Simulation summary

When the reaction Et* → CH2=CH2* + H* (ligand's decomposition on a metal; following C2H6 → Et* + H) on bare Pt(111) surface (surface supercell of 1.07 nm²) is calculated with r2SCAN+rVV10 (remark: its electronic state is in doubt), the Bader charge of the reacting H atom at the transition state is 0.10 e. When the reaction N-H* + Ta(NtBu)(NEt2)3 → N-Ta(NHtBu)(NEt2)3* (addition across a double bond) on β-Si3N4(0001) with respective NH2 and NH surface densities of 6.0 and 6.0 nm⁻² (simulation cell of area 1.50 nm²) is calculated with r2SCAN+rVV10 (remark: charges from the smooth valence density), the Bader charge of the reacting H atom at the transition state is 0.53 e and the Bader charge of the reacting Ta atom at the transition state is 2.50 e. When the reaction O-Zr(OtBu)3* + H2O → O-Zr(OH)(OtBu)2* + tBuOH (co-reactant's ligand exchange; following O-H* + Zr(OtBu)4 → O-Zr(OtBu)3* + tBuOH; the grafted Zr is bonded to two O of the surface) on hydroxylated monoclinic ZrO2(-111) surface bearing 4.5 bridging OH per nm² (simulation cell of area 1.33 nm²) is calculated with r2SCAN+rVV10 (remark: charges from the smooth valence density), the Bader charge of the reacting H atom at the transition state is 0.65 e. When the reaction OH* + H* → H2O(g) (recombinative desorption) at two neighbouring top atoms (In-OH and In-H) on (0001) surface of InN, hydrogen-terminated away from the reaction site (3/4 ML H, 1.30 nm² supercell) is calculated with r2SCAN+rVV10 (remark: the surface rearranged as it relaxed), the Bader charge of the reacting H atom at the transition state is 0.06 e and the Bader charge of the reacting O atom at the transition state is -1.16 e. We ran r2SCAN+rVV10 on the reaction O-H* + InMe3 → O-InMe2* + CH4 (first ligand exchange) on amorphous Al2O3 surface with an OH density of 7.2 nm⁻² (surface supercell of 1.11 nm²) (remark: one patch of a glass that a learned potential made) and found that its Bader charge of the reacting H atom at the transition state is 0.46 e, its Bader charge of the reacting In atom at the transition state is 1.40 e and its Bader charge of the reacting C atom at the transition state is -0.47 e. We ran r2SCAN+rVV10 on the reaction O-H* + O-Zr(OH)3* → (O)2Zr(OH)2* + H2O (condensation; following O-H* + ZrCl4 → O-ZrCl3* + HCl and then O-ZrCl3* + H2O → O-ZrCl2(OH)* + HCl and then O-ZrCl2(OH)* + H2O → O-ZrCl(OH)2* + HCl and then O-ZrCl(OH)2* + H2O → O-Zr(OH)3* + HCl; the grafted Zr is bonded to two O and one OH of the surface) on hydroxylated m-HfO2(-111) with 2.3 terminal and 2.3 bridging OH groups per nm² (surface supercell of 1.31 nm²) and found that its Bader charge of the reacting H atom at the transition state is 0.63 e and its Bader charge of the reacting Zr atom at the transition state is 2.60 e. When the reaction O-H* + Zr(NMe2)4 → O-Zr(NMe2)3* + HNMe2 (first ligand exchange) on bixbyite In2O3(111) ALD starting surface with 3.4 bridging hydroxyls (OH) per nm² (surface supercell of 1.78 nm²) is calculated with r2SCAN+rVV10, the Bader charge of the reacting H atom at the transition state is 0.58 e, the Bader charge of the reacting Zr atom at the transition state is 2.48 e and the Bader charge of the reacting N atom at the transition state is -1.23 e.